{"formula": "HfCl4 adsorbate on NH2/NH-terminated β-Si3N4(10-10) (4.5 NH2 nm⁻², 4.5 NH nm⁻²)", "case": "molecular adsorbate, areal density 0.76 nm⁻²", "xc": "r²SCAN+rVV10", "surface deformation energy [eV]": 1.07, "ΔE_def of the adsorbate [eV]": 1.36, "interaction energy between the distorted adsorbate and distorted surface [eV]": -4.56, "ΔE_c,nl on adsorption (nonlocal dispersion term) [eV]": -0.40, "ΔZPVE upon adsorption [eV]": 0.01, "largest harmonic wavenumber of the adsorbed species [1/cm]": 347}
{"formula": "CH4 adsorbed at the bare (-111) face of monoclinic HfO2", "case": "molecular adsorbate, areal density 0.76 nm⁻²", "xc": "r²SCAN+rVV10", "surface deformation energy [eV]": 0.02, "ΔE_def of the adsorbate [eV]": 0.02, "interaction energy between the distorted adsorbate and distorted surface [eV]": -0.35, "ΔE_c,nl on adsorption (nonlocal dispersion term) [eV]": -0.14, "ΔZPVE upon adsorption [eV]": 0.04, "largest harmonic wavenumber of the adsorbed species [1/cm]": 3151}
{"formula": "H2O adsorbed on Si(110), with one H on each top Si atom", "case": "coverage 0.80 per nm², intact", "xc": "r²SCAN+rVV10", "surface deformation energy [eV]": 0.01, "ΔE_def of the adsorbate [eV]": 0.00, "interaction energy between the distorted adsorbate and distorted surface [eV]": -0.15, "ΔE_c,nl on adsorption (nonlocal dispersion term) [eV]": -0.06, "ΔZPVE upon adsorption [eV]": 0.03, "largest harmonic wavenumber of the adsorbed species [1/cm]": 3890}
{"formula": "AlMe2(OiPr) adsorbed on hydroxylated hexagonal La2O3(0001), with 10.0 OH per nm²", "case": "coverage 0.83 per nm², intact", "xc": "r²SCAN+rVV10", "remark": "one of several forms of this termination; the surface is metastable, as it has a lower form", "surface deformation energy [eV]": 0.68, "ΔE_def of the adsorbate [eV]": 1.00, "interaction energy between the distorted adsorbate and distorted surface [eV]": -4.63, "ΔE_c,nl on adsorption (nonlocal dispersion term) [eV]": -0.56}
{"formula": "TaCl5 on clean NiAl(110)", "case": "molecular adsorbate, areal density 1.08 nm⁻²", "xc": "r²SCAN+rVV10", "surface deformation energy [eV]": 0.23, "ΔE_def of the adsorbate [eV]": 2.37, "interaction energy between the distorted adsorbate and distorted surface [eV]": -4.35, "ΔE_c,nl on adsorption (nonlocal dispersion term) [eV]": -0.68, "ΔZPVE upon adsorption [eV]": 0.00, "largest harmonic wavenumber of the adsorbed species [1/cm]": 336}
{"formula": "H2 on unpassivated, bare Rh(111)", "case": "molecular adsorbate, areal density 1.01 nm⁻²", "xc": "r²SCAN+rVV10", "remark": "partly dissociated, with a bond stretched by over 18%; at best metastable, as a reacted form is lower in r2SCAN+rVV10", "surface deformation energy [eV]": 0.11, "ΔE_def of the adsorbate [eV]": 0.71, "interaction energy between the distorted adsorbate and distorted surface [eV]": -1.46, "ΔE_c,nl on adsorption (nonlocal dispersion term) [eV]": -0.08, "ΔZPVE upon adsorption [eV]": 0.06, "largest harmonic wavenumber of the adsorbed species [1/cm]": 2140}
{"formula": "Mo(CO)6 on unpassivated, bare Ni(111)", "case": "molecular adsorbate, areal density 1.20 nm⁻²", "xc": "r²SCAN+rVV10", "remark": "at best metastable, as a reacted form is lower in r2SCAN+rVV10", "surface deformation energy [eV]": 0.20, "ΔE_def of the adsorbate [eV]": 2.34, "interaction energy between the distorted adsorbate and distorted surface [eV]": -5.35, "ΔE_c,nl on adsorption (nonlocal dispersion term) [eV]": -0.96}
{"formula": "atomic F adsorbed on bare C54-TiSi2(001)", "case": "adsorbate surface density 0.64 × 10¹⁸ m⁻²", "xc": "r²SCAN+rVV10", "remark": "the thin slab distorts; the surface is metastable, as it has a lower form", "surface deformation energy [eV]": 0.27, "interaction energy between the distorted adsorbate and distorted surface [eV]": -5.96, "ΔE_c,nl on adsorption (nonlocal dispersion term) [eV]": -0.05, "ΔZPVE upon adsorption [eV]": 0.05, "largest harmonic wavenumber of the adsorbed species [1/cm]": 654}
{"formula": "NH3 on clean TaC(100)", "case": "molecular adsorbate, areal density 0.78 nm⁻²", "xc": "r²SCAN+rVV10", "surface deformation energy [eV]": 0.10, "ΔE_def of the adsorbate [eV]": 0.01, "interaction energy between the distorted adsorbate and distorted surface [eV]": -1.35, "ΔE_c,nl on adsorption (nonlocal dispersion term) [eV]": -0.17, "ΔZPVE upon adsorption [eV]": 0.11, "largest harmonic wavenumber of the adsorbed species [1/cm]": 3563}
{"formula": "hexafluoroacetylacetone (enol) adsorbed on W(110), with half a layer of O in threefold hollows (2×1)", "case": "molecular adsorbate, areal density 0.88 nm⁻²", "xc": "r²SCAN+rVV10", "surface deformation energy [eV]": 0.53, "ΔE_def of the adsorbate [eV]": 4.27, "interaction energy between the distorted adsorbate and distorted surface [eV]": -6.49, "ΔE_c,nl on adsorption (nonlocal dispersion term) [eV]": -0.90}
{"formula": "SiHMe3 adsorbed on bare α-Al2O3(0001)", "case": "molecular adsorbate, areal density 0.73 nm⁻²", "xc": "r²SCAN+rVV10", "remark": "at best metastable, as a reacted form is lower in r2SCAN+rVV10", "surface deformation energy [eV]": 0.19, "ΔE_def of the adsorbate [eV]": 0.10, "interaction energy between the distorted adsorbate and distorted surface [eV]": -1.27, "ΔE_c,nl on adsorption (nonlocal dispersion term) [eV]": -0.30}
{"formula": "WOF4 on α-cristobalite SiO2(101) with 4.9 single silanols per nm²", "case": "molecular adsorbate, areal density 0.61 nm⁻²", "xc": "r²SCAN+rVV10", "surface deformation energy [eV]": 0.17, "ΔE_def of the adsorbate [eV]": 0.18, "interaction energy between the distorted adsorbate and distorted surface [eV]": -1.45, "ΔE_c,nl on adsorption (nonlocal dispersion term) [eV]": -0.21, "ΔZPVE upon adsorption [eV]": 0.02, "largest harmonic wavenumber of the adsorbed species [1/cm]": 1068}
{"formula": "(1,3-cyclohexadiene)(methylcyclopentadienyl)iridium adsorbed on Ir(111), with a quarter layer of O in fcc hollows (2×2)", "case": "molecular adsorbate, areal density 0.98 nm⁻²", "xc": "r²SCAN+rVV10", "surface deformation energy [eV]": 0.15, "ΔE_def of the adsorbate [eV]": 1.59, "interaction energy between the distorted adsorbate and distorted surface [eV]": -3.28, "ΔE_c,nl on adsorption (nonlocal dispersion term) [eV]": -0.97}
{"formula": "SiH2(NHtBu)2 adsorbed on TiN(111), with a full layer of O in the places of the next N", "case": "molecular adsorbate, areal density 0.68 nm⁻²", "xc": "r²SCAN+rVV10", "remark": "an idealized termination; at best metastable, as a reacted form is lower in r2SCAN+rVV10; a bond of the surface opens", "surface deformation energy [eV]": 1.50, "ΔE_def of the adsorbate [eV]": 0.46, "interaction energy between the distorted adsorbate and distorted surface [eV]": -3.47, "ΔE_c,nl on adsorption (nonlocal dispersion term) [eV]": -0.61}
{"formula": "RuCp2 adsorbed on Si0.5Ge0.5(100), with OH on each dimer's Si and H on its Ge, on alternate sides of the row", "case": "molecular adsorbate, areal density 0.82 nm⁻²", "xc": "r²SCAN+rVV10", "remark": "one random arrangement of the alloy", "surface deformation energy [eV]": 0.10, "ΔE_def of the adsorbate [eV]": 0.01, "interaction energy between the distorted adsorbate and distorted surface [eV]": -0.95, "ΔE_c,nl on adsorption (nonlocal dispersion term) [eV]": -0.46}
{"formula": "MeOH adsorbed on fluorinated β-Ga2O3(010), with 2.9 terminal F and 8.7 bridging F per nm²", "case": "molecular adsorbate, areal density 0.73 nm⁻²", "xc": "r²SCAN+rVV10", "remark": "the surface is metastable, as it has a lower form", "surface deformation energy [eV]": 0.46, "ΔE_def of the adsorbate [eV]": 0.08, "interaction energy between the distorted adsorbate and distorted surface [eV]": -2.39, "ΔE_c,nl on adsorption (nonlocal dispersion term) [eV]": -0.19, "ΔZPVE upon adsorption [eV]": 0.10, "largest harmonic wavenumber of the adsorbed species [1/cm]": 3179}